Simulation summary

Task: estimate the HSE06 result for a neutral vacancy on the B sublattice (v$_\text{B}$) (site 1 of 3) in VW$_{3}$Cr$_{2}$B$_{4}$ (#5) (supercell size: 30 atoms, reference: pure elements) (remark: doubtful: it includes the strain energy of another functional's geometry).
Answer: defect formation enthalpy ΔH$_{f}$ 1.7 eV